Within r²SCAN+rVV10, SiMe3(NHSiMe3) adsorbed on bare Si(100), with buckled dimers (p(2×2)) (coverage 0.85 per nm², intact) (remark: at best metastable, as a reacted form is lower in r2SCAN+rVV10) is found to have a d_min(N_ads-Si_surf) of 1.99 angstrom, a largest-magnitude change in Si-N bond length on adsorption (signed) of 0.131 angstrom, a largest-magnitude change in Si-C bond length on adsorption (signed) of -0.026 angstrom and a largest-magnitude change in N-H bond length on adsorption (signed) of 0.026 angstrom.
the C11b MoSi2(110)/O/C11b MoSi2(110) junction with 28.2 O atoms/nm² (from bottom to top, no twist between close-packed directions) was studied in r²SCAN + Landauer transport (remark: this method missed its lab check on sharp joins of pure metals; an idealized interface; sensitive to the cell, as the crystal has few channels; tunneling, so only an order of magnitude; a lower structure may exist), where its specific resistance equals 11300 fΩ m², its 1 − T̄ (T̄ = mean electron transmission probability) equals 99.9 % and its Landauer conductance divided by cross-sectional area equals 8.863e-05 ×10¹⁵ S/m².
the gas-phase dissociative electron attachment e⁻ + AlCl2(PH3) → AlCl2⁻ + PH3 was studied in B2GP-PLYP-D3(BJ)//ωB97X-D3(BJ) (remark: not checked against measurements), where its reaction threshold energy from thermochemistry at 0 K equals -1.69 eV.
the aqueous cleavage of the Si-Ge bond of SiH2(GeH3)-GeH3 (a cluster model of SiGe) by water (helped by F⁻) (3 further explicit waters, etchant at 1 mol/L, direct path with no adduct) was studied in ωB97M-V/C-PCM//B3LYP-D4 (remark: this method missed its lab check), where its Gibbs free energy of association of the separated reactants into the reactant complex at 25 °C equals 40.9 kJ mol⁻¹, its G(intermediate) − G(separated reactants) at 25 °C (bond broken, new group on the center) equals 62.8 kJ mol⁻¹, its ΔG(separated reactants → TS2) at 25 °C (H transfer) equals 80.4 kJ mol⁻¹ and its G(product complex) − G(separated reactants) at 25 °C equals -24.0 kJ mol⁻¹.
Within HISS, a single N-for-O substitution in an amorphous oxide with cation composition In:Ga:Zn = 2:1:1 (site: O, original bonds: O–Ga 1.83 Å, O–Ga 1.88 Å, O–In 2.12 Å) (remark: a learned potential made the glass; not checked against measurements, and a related check on crystals missed; one site in one model) is found to have a reaction energy for filling the oxygen vacancy with ½N2 (charge state 0 → -1, Fermi level at the CBM, negative if favorable) of -0.54 eV and a reaction energy for filling the oxygen vacancy with ½N2 (charge state +2 → -1, Fermi level at the CBM, negative if favorable) of -0.52 eV.
Within RPBE//PBE0-D3(BJ), the gas-phase reaction SiF2I2 → SiF2 + I2 (remark: the same calculation in ωB97M-V missed its lab check on main-group barriers) is found to have an activation enthalpy ΔH‡ at 298 K, one step of 273.8 kJ mol⁻¹.
a free-standing (110) slab of polar orthorhombic (Pca21) ZrO2 with 8 cation layers (polarization along c, fluorine substituted for oxygen 2:1 on both surfaces, 3 O replaced per surface per 37 Å² cell) was studied in LDA on r²SCAN+rVV10 geometries (remark: not checked against measurements), where its E_rel of the parent crystal (reference: bulk monoclinic P21/c) equals 40.1 meV per cation.
the gas-phase dissociation InH2Et → InHEt + H was studied in r²SCAN-D4//ωB97X-D3(BJ) (remark: not checked against measurements), where its bond dissociation energy D_0 equals 2.88 eV.
Within PBEsol, the band of the rock of CH3 bonded to C (mixed with the twist of CH2 bonded to C and S; the higher in wavenumber of 2 such; one mode per cell) at the reacting site after the step EtSH → SEt* + H* (EtSH dissociates at a bond to H) on bare Ru(0001) (1.0 nm² cell) (remark: not checked against measurements; the product may have lower forms) is found to have an IR intensity per cell from the dynamic dipole normal to the surface of 0.0 km/mol.
NH3(ad) → NH2(ad) + H(ad) on β-Mo2N(001) (Mo/N-terminated) was studied in harmonic transition-state theory on optB88-vdW//rev-vdW-DF2 (remark: the same calculation in rev-vdW-DF2 missed its lab check on barriers), where its common logarithm of the rate constant of the back reaction in s⁻¹ per site, at 300 °C and unit coverages equals 1.9 and its log10 of the fraction of gas-phase collisions with the surface that lead to reaction at 300 °C equals -0.6.
H_i in the interfacial region of Si4O5N2 on Si(001) (1.3 Å into Si, measured from interface 1, 1 Si bonds (q = +1), 1 Si bonds (q = -1)) was studied in HSE06 (remark: one site in one model; its depth differs with its charge), where its M_tot (spin) for charge state -1 equals 0.00 μB, its nearest-neighbour distance of the H atom (H–Si), q = -1 equals 1.471 angstrom and its IAO charge on the hydrogen atom (q = -1) equals -0.10 e.
[FeF2(H2O)4]⁺ in aqueous solution (octahedral structure, 2S + 1 = 6) was studied in B3LYP-D4/C-PCM with no outer waters, where its internuclear distance between the most positively charged H and the O bonded to it equals 0.973 angstrom, its ZPE equals 268.7 kJ mol⁻¹ and its Fe coordination number equals 6.
MoOCl4 adsorbed on bare anatase TiO2(101) (coverage 0.86 per nm², intact) was studied in r²SCAN+rVV10 (remark: not checked against measurements; partly dissociated, with a bond stretched by over 18%; at best metastable, as a reacted form is lower in r2SCAN+rVV10), where its E_slab+ads − E_slab − E_ads,free equals -1.63 eV.
Within rev-vdW-DF2//r²SCAN+rVV10, the reaction Al* + F* + C2H6(g) → Al(C2H5)* + HF(g) at the added Al atom (originally bonded to 5 F) on α-AlF3 (01-12) surface with one additional AlF3 unit on it (lateral cell area of 1.92 nm²) (remark: not checked against measurements) is found to have a reaction energy of the ligand's uptake of 1.81 eV.
Within HSE06 ΔSCF, an Al atom (bonded to 3 O at 1.73 to 1.75 Å and 1 N at 1.91 Å; bonded to the added N; 3.8 Å into the amorphous Al2O3 from the interface) at an O vacancy with added N (charge +2; spin moment 1 μB; 2.5 Å into the amorphous Al2O3 from the interface) in a stack of non-crystalline Al2O3 layer over a non-crystalline InGaZnO4 underlayer (remark: atoms' shifts narrowly missed their lab check; one small model of the interface; the mean of any spin-split line; includes a wider rearrangement of the stack; atoms move off their sites; the frozen core made Al's shifts 12% off in test molecules) is found to have an Al 2p chemical shift from the average binding energy in the bulk-like region of the amorphous Al2O3 in the absence of the defect of 0.12 eV.
Within LAK on r²SCAN geometries, an O atom (bonded to 2 Ga and 1 Zn at 1.85 to 1.94 Å) in amorphous In-Ga-Zn oxide (In:Ga:Zn = 1:4:1) (defect-free, quenched sample 2) (remark: such values missed their lab check; a learned potential made the glass) is found to have a ¹⁷O C_Q of 3.93 MHz.
Within PBE0-D3(BJ)/SMD//B3LYP-D4, the aqueous reaction H2O + H16GeSi9 (SMILES [SiH2]1[SiH]2[SiH2][SiH]3[SiH2][SiH]1[SiH2][SiH]([SiH2]2)[GeH2]3) → H18GeOSi9 (SMILES O[SiH]1[SiH2][SiH]2[SiH2][SiH]([GeH3])[SiH2][SiH]([SiH2]1)[SiH2]2) (in pure water, 1 M undissociated molecules, continuum solvation only) (remark: checked against only a few measurements) is found to have a Gibbs free energy change for the reaction at 25 °C of 3.9 kJ mol⁻¹.
Within scalar-relativistic Hartree-Fock, an isolated pair of neutral Cu and In atoms (lowest electronic state found, relative to the separate atoms) (remark: not checked against measurements) is found to have a V(r = 0.3 Å) of 8860.7 eV, a V(r = 0.35 Å) of 5948.3 eV, a V(r = 0.4 Å) of 4148.7 eV, a V(r = 0.45 Å) of 2994.8 eV, a V(r = 0.5 Å) of 2141.2 eV and a V(r = 0.6 Å) of 1132.4 eV.
Within ωB97M-V//ωB97X-D3(BJ), gaseous WClBr2 (name: dibromochlorotungsten) is found to have a W 5d weight in the excess-electron MO of the relaxed anion of 63 %, a Br 4p weight in the excess-electron MO of the relaxed anion of 22 %, a W 6s weight in the excess-electron MO of the relaxed anion of 6 %, a Cl 3p weight in the excess-electron MO of the relaxed anion of 4 %, a proportion of the additional electron's orbital in the relaxed negative ion not described by the free atoms' occupied shells of 4 % and an RMS orbital radius of the additional electron in the relaxed negative ion of 1.9 angstrom.
Within ωB97M-V//ωB97X-D3(BJ), the gas-phase dissociative electron attachment e⁻ + SiH3Me → SiH2Me + H⁻ (remark: not checked against measurements) is found to have a reaction threshold energy from thermochemistry at 0 K of 3.20 eV.
Within transition-state theory on r²SCAN+rVV10, RuO4 adsorbed on a full inhibitor layer of (dimethylamino)dimethyl(octyl)silane (bound by SiMe2(nOct)(NMe2) → SiC12H28N* + ½ H2; 1.3 per nm²), less one molecule per cell, on pristine Cu(111) (cell footprint 1.48 nm², gas pressure set to 10 Pa) (remark: not checked against measurements; with estimated vibrations) is found to have a log₁₀ of the equilibrium fractional surface coverage of the undissociated molecule at 250 °C, reactions excluded of 0.0.
Within B2GP-PLYP-D3(BJ)//ωB97X-D3(BJ), the gas-phase dissociative electron attachment e⁻ + BH(OEt) → BH⁻ + OEt (remark: not checked against measurements; a structure keeps a stray imaginary mode) is found to have a reaction threshold energy from thermochemistry at 0 K of 5.06 eV.
An O atom (bonded to 3 In; 1.76 Å from the defect) at an O vacancy (charge +2; the missing O was bonded to 4 In; nearest metals In at 2.3 Å, In at 2.5 Å, In at 2.6 Å, In at 2.7 Å and Zn at 3.2 Å) in amorphous oxide of In and Zn in the atomic ratio 5:1 was studied in LAK on r²SCAN geometries (remark: such values missed their lab check; a learned potential made the glass), where its ¹⁷O C_Q equals 5.39 MHz.
Within spin-polarized r²SCAN+rVV10 on geometries relaxed without spin, a short-circuited HfN(111)/ZrO2(001)/HfN(111) capacitor with a polar Pca2_1 film and Hf-terminated electrodes (monodomain film of 8 cation layers, rocksalt HfN electrodes strained to the film lattice, sharp interfaces, P relative to cubic fluorite) (remark: the same calculation in HSE06 missed its lab check; a band edge is near the Fermi level in r2SCAN+rVV10, so carriers may spill into the film) is found to have an electron barrier Φ_e at the interface with negative bound polarization charge of 0.89 eV, an E_C − E_F at the interface that the polarisation points towards of 0.17 eV, a hole injection barrier at the electrode from which the polarization points away of 3.54 eV and a hole Schottky barrier height with polarization pointing toward the interface of 4.25 eV.
the second transition state in the aqueous cleavage of the Si-N bond of SiH2(NH2)-NHSiH3 (a cluster model of hydrogen-rich nitride or polysilazane) by H3PO4 (3 further explicit waters, etchant at 1 mol/L, associative path; at this point: 2 H transfers) was studied in B3LYP-D4/C-PCM, where its d(Si–N) for the bond to the leaving group equals 1.804 angstrom and its imaginary-mode frequency ν_i (magnitude) equals 881 1/cm.
An O atom (bonded to 1 In and 2 Ga; 3.22 Å from the defect) at interstitial H (charge -1; as a hydroxyl; nearest metals Zn at 2.4 Å, Zn at 2.5 Å, Zn at 2.8 Å, In at 2.9 Å and Ga at 2.9 Å) in amorphous In-Ga-Zn-O (In:Ga:Zn = 1:3:2) was studied in LAK on r²SCAN geometries (remark: such values missed their lab check; a learned potential made the glass; metals trap two of the electrons, and in HSE06 such forms are almost never as stable as charge +1), where its ¹⁷O C_Q equals 5.89 MHz.
Within rev-vdW-DF2 with spin-orbit coupling, a 5-layer stack of WSe2 in AbA BcB CaC BcB CbC stacking (atomic planes listed from the bottom, A/B/C for anions and a/b/c for cations) (remark: not checked against measurements) is found to have a mean on-site electrostatic potential of layer 2 with respect to that of layer 1 (layers labeled from the bottom) of -42.3 mV, a mean on-site electrostatic potential of layer 3 with respect to that of layer 2 (layers labeled from the bottom) of -50.7 mV, a mean on-site electrostatic potential of layer 4 with respect to that of layer 3 (layers labeled from the bottom) of 49.4 mV and a mean on-site electrostatic potential of layer 5 with respect to that of layer 4 (layers labeled from the bottom) of -8.8 mV.
Within RPBE ΔSCF on r²SCAN+rVV10 geometries, an N atom (in C2H5N; bonded to 2 C, and to Al and Ru of the surface) of reacted Ta(NMe2)5 (split into C8H24N4Ta (on Al and Ru), C2H5N (on Al and Ru) and H (on Ru)) on clean RuAl(110) surface (θ = 1.00 nm⁻²) (remark: its lab check passed, but had no case like this; other products may be lower) is found to have a N 1s core-level binding energy (CLBE, Fermi-level reference, aligned to one measured peak) of 398.86 eV.
the gas-phase reaction MoO2Br → MoO2 + Br was studied in PBE0-D3(BJ) (remark: not checked against measurements), where its enthalpy of reaction at 298 K equals 379.7 kJ mol⁻¹ and its ΔS at 298 K and 1 bar equals 119 J/(mol K).
Within r²SCAN+rVV10, one vanadium atom on a suspended hexagonal BN single layer with one nitrogen monovacancy (at its adsorption site for approach from above) (remark: this method missed its lab check) is found to have a height above the mid-plane of the sheet of 1.78 angstrom.
the iodine–platinum neutral-atom pair in isolation (lowest potential curve found, separated-atom asymptote set to zero) was studied in scalar-relativistic Hartree-Fock (remark: not checked against measurements), where its V(r = 0.4 Å) equals 8813.3 eV, its V(r = 0.45 Å) equals 6147.0 eV, its V(r = 0.5 Å) equals 4444.9 eV, its V(r = 0.6 Å) equals 2493.2 eV, its V(r = 0.7 Å) equals 1447.0 eV and its V(r = 0.8 Å) equals 865.0 eV.
polar orthorhombic (Pca21) ZrO2 with Ti on 6.25% of the cation sites ((111) film at 0% biaxial strain, one quasi-random Zr30Ti2O64 cell, uniform polarization reversal with oxygen crossing the cation planes, through Pbcm) was studied in HSE06 on r²SCAN+rVV10 geometries (remark: not checked against measurements), where its energy barrier for polarization reversal equals 153.4 meV per formula unit.